First-principles data

According to ωB97M-V/SMD//B3LYP-D4, the first transition state in the aqueous cleavage of the Ge-O bond of Ge(OH)3-OSi(OH)3 (a cluster model of SiGe's oxide) by HF2⁻ (3 further explicit waters, etchant at 1 mol/L, associative path; at this point: Ge-F forms) has a Ge-O Wiberg bond order (bond to the leaving group) of 0.73, an intrinsic atomic orbital charge on the central Ge of 1.77 e, an intrinsic atomic orbital charge on the leaving O of -0.98 e and a Ge-F Wiberg bond order (forming bond) of 0.15. According to a collision-limit estimate on PBE0-D3(BJ), the gas-phase reaction InH2(CF3) → InH2 + CF3 (remark: not checked against measurements) has a log10 of an upper bound on the high-pressure rate constant in s⁻¹ (200 °C) of -10.2, a log10 of an upper bound on the high-pressure rate constant in s⁻¹ (300 °C) of -5.5 and a log10 of an upper bound on the high-pressure rate constant in s⁻¹ (400 °C) of -2.1.